Calculated properties

Crystal  Space group  Method  Excess enthalpy over a mechanical mixture of Pm HfWO5 and Pm HfMoO5 [meV/atom]
Hf2MoO10W  Pm, #6  SCAN  -0.218